[DFT-HSE06] La3CdAlS7 [P6_3], neutral point defect V_S (site 1 of 3), 24-atom cell, chemical potentials of the pure elements: energy of formation = 4.22 eV
[DFT-PBEsol] Ca2MgGa3Al4 [P-4m2], neutral point defect Mg_Ca, 30-atom cell, chemical potentials of the pure elements: energy of formation = 1.72 eV
[DFT-r2SCAN] ordered Sc0.5Al0.5N [P4mm], neutral point defect Al_Sc (site 1 of 3), 48-atom cell, chemical potentials of the pure elements: energy of formation = 1.22 eV
[DFT-r2SCAN] BaZn3P3 [Pm-3n], neutral point defect P_Zn, 28-atom cell, chemical potentials of the pure elements: energy of formation = 0.60 eV
[MACE-MPA-0+D3(BJ) (machine-learned potential)] Cd5ZnS2Te4 [P1], neutral point defect O_i, 24-atom cell, chemical potentials of the pure elements: energy of formation = -0.65 eV
[MACE-MPA-0+D3(BJ) (machine-learned potential)] Sc3In3Ga2N8 [Cm], neutral point defect V_Ga (5-fold site), 48-atom cell, chemical potentials of the pure elements: energy of formation = 1.88 eV
[DFT-r2SCAN] Ti2Pt9Ge [P4/mmm], neutral Pt vacancy (site 3 of 4), 24-atom cell, from the pure elements: energy of formation = 1.86 eV
[DFT-HSE06] ordered In0.4Ga0.6P [C2], neutral point defect P_i, 30-atom cell, chemical potentials of the pure elements (remark: doubtful: it includes the strain energy of another functional's geometry): energy of formation = 3.42 eV
[DFT (LDA)] SnSTe [I4_1md], neutral point defect S_Sn, 24-atom cell, chemical potentials of the pure elements (remark: doubtful: it includes the strain energy of another functional's geometry): energy of formation = 1.34 eV
[DFT-HSE06] BaZnIn6 [P4/mmm], neutral point defect H_i, 32-atom cell, chemical potentials of the pure elements (remark: doubtful: it includes the strain energy of another functional's geometry): energy of formation = 0.63 eV
[DFT-PBEsol] Zn2SnSiN4 [I-4], neutral Sn-on-Zn antisite (site 1 of 2), 40-atom cell, from the pure elements: energy of formation = 3.20 eV
[DFT-HSE06] LaRuCoB2 [I-4m2], neutral point defect V_B, 25-atom cell, chemical potentials of the pure elements (remark: doubtful: it includes the strain energy of another functional's geometry): energy of formation = 3.07 eV